Simulation summary

r²SCAN predicts that Be_i-As_N in GaN (gallium nitride) (charge +2, Cs symmetry, local vibrational mode: the 3rd highest of 7, mostly of atoms other than the defect's Be, in a phonon gap) has a share of the mode's kinetic energy (on an N 1.71 Å from the defect's Be, the highest in share of 3 such) of 0.37, a share of the mode's kinetic energy (on an N 1.71 Å from the defect's Be, the 2nd highest in share of 3 such) of 0.35 and a share of the mode's kinetic energy (on an N 1.71 Å from the defect's Be, the 3rd highest in share of 3 such) of 0.15.